[PBEsol] Ta₅Mo₂ (space group I4/mmm, no. 139), (001)-oriented surface, thickness t = 11.4 Å: E_vac − EF = 4.2 eV